| crystal | method | remark | result |
|---|---|---|---|
| SnO2-SiO2-GeO2 glass (30 mol% SiO2 and 20 mol% GeO2, balance SnO2) | r2SCAN+rVV10 | a learned potential made the glass | mean Born charge of Ge 3.51 e; mean Born charge of O -1.84 e; mean Born charge of Si 3.41 e; mean Born charge of Sn 3.89 e |
| Hf0.58La0.23Si0.14Al0.05O0.74N0.74 glass | r2SCAN+rVV10 | a learned potential made the glass | mean Born charge of Al 2.85 e; mean Born charge of Hf 4.57 e; mean Born charge of La 4.27 e; mean Born charge of N -3.10 e; mean Born charge of O -2.59 e; mean Born charge of Si 3.35 e |
| Se59Ge33Te8 glass | r2SCAN+rVV10 | a learned potential made the glass | mean Born charge of Ge 2.36 e; mean Born charge of Se -1.28 e; mean Born charge of Te -0.24 e |
| Si0.54Al0.46O0.87N0.6 glass | r2SCAN+rVV10 | a learned potential made the glass | mean Born charge of Al 2.76 e; mean Born charge of N -2.23 e; mean Born charge of O -1.89 e; mean Born charge of Si 3.17 e |